First-principles data

| Compound | Space group | Theory | Result |
|---|---|---|---|
| ordered GeS0.25Se0.75 | Pm, monoclinic | rVV10 | mean distance from Se to its 3 nearest neighbours 2.625 Å |
| Hf2 S4 Se1 Te1 Zr1 | Cm, monoclinic | PBE+D3(BJ) | mean distance from Se to its 3 nearest neighbours 2.678 Å; mean distance from Te to its 3 nearest neighbours 2.878 Å |
| Mo1 S5 Se2 Te1 W3 | Pm, monoclinic | rev-vdW-DF2 | mean distance from Se to its 3 nearest neighbours 2.547 Å; mean distance from Te to its 3 nearest neighbours 2.718 Å |
| ordered Bi2Se2.5S0.5 | Pm, monoclinic | PBE+D3(BJ) | mean distance from Se to its 3 nearest neighbours 2.940 Å; mean distance from S to its 3 nearest neighbours 2.750 Å |
| Hg1 S1 Se3 Sn1 Zn1 | P1, triclinic | DFT (PBEsol) | mean distance from Se to its 3 nearest neighbours 2.553 Å |
| Bi3 S2 Sb1 Se4 | Cm, monoclinic | r²SCAN+D3(BJ) | mean distance from Se to its 3 nearest neighbours 2.874 Å |
| S2 Se5 Sn4 Te1 | Pm, monoclinic | PBE+D3(BJ) | mean distance from Se to its 3 nearest neighbours 2.728 Å; mean distance from Te to its 3 nearest neighbours 2.915 Å |
| In2 Se1 Te3 Zn1 | Cm, monoclinic | DFT (r2SCAN) | mean distance from Se to its 3 nearest neighbours 2.584 Å; mean distance from Te to its 3 nearest neighbours 2.762 Å |
| Mo2 S1 Se1 Te6 W2 | Pm, monoclinic | rev-vdW-DF2 | mean distance from Se to its 3 nearest neighbours 2.551 Å; mean distance from S to its 3 nearest neighbours 2.436 Å |
| Nb1 Se6 Ta1 W1 | Cm, monoclinic | PBE+D3(BJ) | mean distance from Se to its 3 nearest neighbours 2.575 Å |
| ordered Sb2Se1.5Te1.5 | C2/m, monoclinic | DFT (PBEsol) | mean distance from Se to its 3 nearest neighbours 2.868 Å |
| Mo1 Se4 Sn1 | P21/m, monoclinic | PBE+D3(BJ) | mean distance from Se to its 3 nearest neighbours 2.640 Å |
| Mo1 S5 Se1 Te2 W3 | Pm, monoclinic | rev-vdW-DF2 | mean distance from Se to its 3 nearest neighbours 2.547 Å; mean distance from Te to its 3 nearest neighbours 2.727 Å |
| Bi4Se2S3Te | Cm | PBE+D3(BJ) | mean distance from Se to its 3 nearest neighbours 2.856 Å; mean distance from S to its 3 nearest neighbours 2.841 Å |
| Bi4 S6 Sb4 Se3 Te3 | Pm, monoclinic | PBE+D3(BJ) | mean distance from Se to its 3 nearest neighbours 2.959 Å; mean distance from Te to its 3 nearest neighbours 3.061 Å |
| Bi2 S1 Sb6 Se5 Te6 | Pm, monoclinic | PBE+D3(BJ) | mean distance from Se to its 3 nearest neighbours 2.906 Å; mean distance from S to its 3 nearest neighbours 2.698 Å |
| Ge4 S2 Se1 Te1 | Pm, monoclinic | rVV10 | mean distance from Se to its 3 nearest neighbours 2.630 Å; mean distance from Te to its 3 nearest neighbours 2.795 Å |
| Hf3 S3 Se1 Te4 Zr1 | Cm, monoclinic | PBE+D3(BJ) | mean distance from Se to its 3 nearest neighbours 2.667 Å; mean distance from S to its 3 nearest neighbours 2.542 Å |
| In8 S6 Se1 Te1 | Cm, monoclinic | DFT (PBE) | mean distance from Se to its 3 nearest neighbours 2.681 Å; mean distance from Te to its 3 nearest neighbours 2.855 Å |
| Ga1 Sb3 Se4 Te2 | Cm, monoclinic | r²SCAN+D3(BJ) | mean distance from Se to its 3 nearest neighbours 2.796 Å |